First-principles data

Within r2SCAN+U+rVV10, Mn5 O12 Sn1 (C2/m, No. 12) (at T = 300 K) is found to have a lattice thermal conductivity of 41 W/m-K, a lattice contribution to thermal conductivity in the isotopically pure limit of 41 W/m-K, a lattice thermal conductivity at a grain size of 100 nm of 26 W/m-K, a thermal diffusivity of the lattice of 15 mm²/s, a C_V of 2.66 MJ/(m³ K) and a heat-capacity-weighted anharmonic phonon linewidth as a percentage of frequency of 0.65.